Calculated properties

Task: estimate the PBEsol on HSE06 geometries result for Mn substituting for Ga (Mn_Ga) in beta-gallium(III) oxide (charge -1, spin 5/2, on the Ga site with 6 O at a mean 2.00 Å, about Cs symmetry, nucleus: Ga with 4 O at 1.84 Å, 3.49 Å from the atom with the most spin, mean of 2 alike) (remark: the isotropic part lacks core polarization).
Answer: isotropic ⁶⁹Ga hyperfine coupling a 6.00 MHz and axial ⁶⁹Ga hyperfine coupling b (A∥ = a + 2b) 0.36 MHz

Q: What does DD-PBE0 on HSE06 geometries give for In substituting for Ga neighboring a F interstitial defect (In_Ga–F_i) in GaN (gallium nitride) (charge 0, spin 1/2, about C1 symmetry, nucleus: Ga with 4 N at 1.93 to 1.95 Å, 4.54 Å from the atom with the most spin) (remark: this charge is never the stable one; the isotropic part lacks core polarization)?
A: The isotropic ⁶⁹Ga hyperfine coupling a is 17.2 MHz and the axial ⁶⁹Ga hyperfine coupling b (A∥ = a + 2b) is 3.33 MHz.

Task: estimate the DD-PBE0 on HSE06 geometries result for antisite Ga on the As sublattice neighboring S substituting for As (Ga_As–S_As) in GaAs (gallium arsenide) (charge 0, spin 1/2, about C1 symmetry, nucleus: Ga with 4 Ga at 2.37 to 2.52 Å, part of the defect and with the most spin) (remark: sensitive to the k-mesh; the isotropic part lacks core polarization).
Answer: isotropic ⁶⁹Ga hyperfine coupling a -43.9 MHz and axial ⁶⁹Ga hyperfine coupling b (A∥ = a + 2b) 70.0 MHz